Computed values

Compound & Case & Method & Isotropic ¹⁷O hyperfine coupling a [MHz] & Axial ¹⁷O hyperfine coupling b (A∥ = a + 2b) [MHz] & Quadrupole coupling eQVzz/h of ¹⁷O [MHz] & Net spin on the atom (in its Voronoi cell) [electrons] \\
\hline
hafnon (hafnium silicate) & antisite Si on the Hf sublattice (SiHf), charge -1, spin 1/2, about C1 symmetry, nucleus: O with 1 Si at 1.59 Å and 1 Hf at 2.08 Å, 2.7 Å from the atom with the most spin & PBEsol on HSE06 geometries & -53.6 & -5.34 & -2.39 & 0.052 \\